DFT results

r2SCAN+U run on Mg3 O19 Pd5 Ti3 [P-1] finished: D_calc = 5.22 g/cc, energy relative to the most stable decomposition products = 30 meV/atom
r²SCAN run on GaZrO3 [P21/c], no spin finished: V/N = 12.5 A^3/atom